MgBa₂P₂ [Cmc2₁] was studied in r2SCAN + spin-orbit coupling, where its VB spin splitting equals 0.00 meV, its spin-splitting coefficient αVB equals 0.15 eV Å and its conduction-electron spin splitting equals 0.00 meV.
Within r2SCAN + spin-orbit coupling, Rb3NiH5 [P4/mbm] is found to have a VB spin splitting of 0.00 meV, a spin-splitting coefficient αVB of 0.00 eV Å, a conduction-electron spin splitting of 0.00 meV and a conduction-band spin-splitting coefficient α of 0.00 eV Å.
Within r2SCAN + spin-orbit coupling, Sr2CaMoO6 [C2/m] is found to have a VB spin splitting of 0.00 meV, a spin-splitting coefficient αVB of 0.00 eV Å, a conduction-electron spin splitting of 0.00 meV and a conduction-band spin-splitting coefficient α of 0.00 eV Å.
Within r2SCAN + spin-orbit coupling, C₆H₁₀N₄O₈S₂Zn [P1̄] is found to have a VB spin splitting of 0.00 meV, a spin-splitting coefficient αVB of 0.00 eV Å, a conduction-electron spin splitting of 0.00 meV and a conduction-band spin-splitting coefficient α of 0.00 eV Å.
K3TlTh2S6 [C2/m] was studied in r2SCAN + spin-orbit coupling, where its VB spin splitting equals 0.00 meV, its spin-splitting coefficient αVB equals 0.00 eV Å, its conduction-electron spin splitting equals 0.00 meV and its conduction-band spin-splitting coefficient α equals 0.00 eV Å.
Within r2SCAN + spin-orbit coupling, GaBi₂Se₄Cl [C2/m] is found to have a VB spin splitting of 0.00 meV, a spin-splitting coefficient αVB of 0.00 eV Å, a conduction-electron spin splitting of 0.00 meV and a conduction-band spin-splitting coefficient α of 0.00 eV Å.
Al₂BiBO₆ [C2/c] was studied in r2SCAN + spin-orbit coupling, where its VB spin splitting equals 0.00 meV, its spin-splitting coefficient αVB equals 0.00 eV Å, its conduction-electron spin splitting equals 0.00 meV and its conduction-band spin-splitting coefficient α equals 0.00 eV Å.
SnBa₃P₄ [Pnma] was studied in r2SCAN + spin-orbit coupling, where its VB spin splitting equals 0.00 meV, its spin-splitting coefficient αVB equals 0.00 eV Å, its conduction-electron spin splitting equals 0.00 meV and its conduction-band spin-splitting coefficient α equals 0.00 eV Å.
Within r2SCAN + spin-orbit coupling, NaAgSn2Br6 [R3] is found to have a VB spin splitting of 27 meV, a spin-splitting coefficient αVB of 0.34 eV Å, a conduction-electron spin splitting of 120 meV and a conduction-band spin-splitting coefficient α of 0.69 eV Å.
C₁₃H₁₂ClNO [P2₁] was studied in r2SCAN + spin-orbit coupling, where its VB spin splitting equals 2 meV and its conduction-electron spin splitting equals 0.00 meV.
CaSrBa₂Te₄ [P2/m] was studied in r2SCAN + spin-orbit coupling, where its VB spin splitting equals 0.00 meV, its spin-splitting coefficient αVB equals 0.00 eV Å, its conduction-electron spin splitting equals 0.00 meV and its conduction-band spin-splitting coefficient α equals 0.00 eV Å.
Within r2SCAN + spin-orbit coupling, C₁₇H₁₃ClN₄O [P1̄] is found to have a VB spin splitting of 0.00 meV, a spin-splitting coefficient αVB of 0.00 eV Å, a conduction-electron spin splitting of 0.00 meV and a conduction-band spin-splitting coefficient α of 0.00 eV Å.
Within r2SCAN + spin-orbit coupling, LiYC₂N₄ [Pbcn] is found to have a VB spin splitting of 0.00 meV, a spin-splitting coefficient αVB of 0.00 eV Å, a conduction-electron spin splitting of 0.00 meV and a conduction-band spin-splitting coefficient α of 0.00 eV Å.
Within r2SCAN + spin-orbit coupling, RaMg2S3 [Immm] is found to have a VB spin splitting of 0.00 meV, a spin-splitting coefficient αVB of 0.00 eV Å, a conduction-electron spin splitting of 0.00 meV and a conduction-band spin-splitting coefficient α of 0.00 eV Å.
C12H16Br2N2Na2O7S2 [C2] was studied in r2SCAN + spin-orbit coupling, where its VB spin splitting equals 4 meV and its conduction-electron spin splitting equals 6 meV.
Within r2SCAN + spin-orbit coupling, C₁₀H₄I₂O₃ [P1̄] is found to have a VB spin splitting of 0.00 meV, a spin-splitting coefficient αVB of 0.00 eV Å, a conduction-electron spin splitting of 0.00 meV and a conduction-band spin-splitting coefficient α of 0.00 eV Å.
Within r2SCAN + spin-orbit coupling, In₂Tl₃KBr₆ [C2/m] is found to have a VB spin splitting of 0.00 meV, a spin-splitting coefficient αVB of 0.00 eV Å, a conduction-electron spin splitting of 0.00 meV and a conduction-band spin-splitting coefficient α of 0.00 eV Å.
Within r2SCAN + spin-orbit coupling, C9H13FN6O3 [P-1] is found to have a VB spin splitting of 0.00 meV, a spin-splitting coefficient αVB of 0.00 eV Å, a conduction-electron spin splitting of 0.00 meV and a conduction-band spin-splitting coefficient α of 0.00 eV Å.
OsC4O4Cl2 [P42/mnm] was studied in r2SCAN + spin-orbit coupling, where its VB spin splitting equals 0.00 meV, its spin-splitting coefficient αVB equals 0.00 eV Å, its conduction-electron spin splitting equals 0.00 meV and its conduction-band spin-splitting coefficient α equals 0.00 eV Å.
Within r2SCAN + spin-orbit coupling, Sn₂GeBr₆ [P3̄m1] is found to have a VB spin splitting of 0.00 meV, a spin-splitting coefficient αVB of 0.00 eV Å, a conduction-electron spin splitting of 0.00 meV and a conduction-band spin-splitting coefficient α of 0.00 eV Å.
Within r2SCAN + spin-orbit coupling, CdSb₂F₈ [C2/m] is found to have a VB spin splitting of 0.00 meV, a spin-splitting coefficient αVB of 0.00 eV Å, a conduction-electron spin splitting of 0.00 meV and a conduction-band spin-splitting coefficient α of 0.00 eV Å.
YBaKB₆O₁₂ [R3] was studied in r2SCAN + spin-orbit coupling, where its VB spin splitting equals 8 meV and its conduction-electron spin splitting equals 0.00 meV.
KSbPo2 [C2/c] was studied in r2SCAN + spin-orbit coupling, where its VB spin splitting equals 0.00 meV, its spin-splitting coefficient αVB equals 0.00 eV Å, its conduction-electron spin splitting equals 0.00 meV and its conduction-band spin-splitting coefficient α equals 0.00 eV Å.
Within r2SCAN + spin-orbit coupling, GaPBr [R3̄m] is found to have a VB spin splitting of 0.00 meV, a spin-splitting coefficient αVB of 0.00 eV Å, a conduction-electron spin splitting of 0.00 meV and a conduction-band spin-splitting coefficient α of 0.00 eV Å.